Computed values

Task: estimate the HSE06+D3(BJ) result for Sb2Se2Te in R3m, No. 160 (+0.5% [0001] uniaxial strain).
Answer: theoretical minimum direct band gap 0.462 eV